C₃H₅N₃O₈ (Cmc2₁, No. 36), external pressure of 2 GPa
functional: r2SCAN+D3(BJ)
maximum first-shell C–neighbour separation r_max: 1.085 Å
volume change: -8.948 %

Al₂Mg₆Sr (P4/mmm, No. 123)
functional: PBEsol
minimum optical phonon frequency ω_min at the Γ point (imaginary modes negative): 100.8 1/cm